[r²SCAN+U] Tl2NiAsF6 (P-1): effective mass m_n* for electrons 21° away from [101] = 1.7 m₀, effective mass m_n* for electrons 24° away from [11−1] = 12 m₀, effective electron mass along a direction 18° from [010] = 13 m₀
[r²SCAN+rVV10] KOsCl2F6 (Pmmn): effective electron mass in the b direction = 26 m₀
[DFT (r2SCAN)] SrBi3CuS6 (Pmc21): electron effective mass along a = 0.20 m₀, effective electron mass in the b direction = 1.1 m₀, effective mass of electrons along the crystallographic c axis = 1.2 m₀
[DFT (r2SCAN)] K3PaV2O8 (C2/m): effective electron mass in the b direction = 2.0 m₀, m_e* (⊥ bc) = 3.7 m₀, effective mass of electrons along the crystallographic c axis = 25 m₀